DFT results

Q: What does RPBE//rev-vdW-DF2 give for the reaction OCCHCO* → CHCO* + CO* on Ru(10-11)?
A: The Ea from the adsorbed reactant is 0.69 eV.

Q: What does rev-vdW-DF2 give for HCOO(ads) → CO₂(ads) + H(ads) on Rh(111) at a CO precoverage of 6.0 nm⁻² (slab area 1.01 × 10⁻¹⁴ cm² per cell) (remark: this method missed its lab check on clean surfaces' barriers; the barrier may be too high, as the path starts above the reactants' lowest state)?
A: The Ea from the adsorbed reactant is 1.25 eV, the ETS − E(separately adsorbed products) is 1.18 eV and the transition-state destabilization relative to the clean surface, both energies referenced to the gas (positive = less stable) is 0.33 eV.

Q: What does r2SCAN+rVV10//rev-vdW-DF2 give for C₂H₆(a) → 2 CH₃(a) over Mo(110) (remark: the same calculation in rev-vdW-DF2 missed its lab check; only an estimate, as no saddle converged)?
A: The Ea from the adsorbed reactant is 1.10 eV and the transition-state energy relative to the gas-phase reactant is 0.78 eV.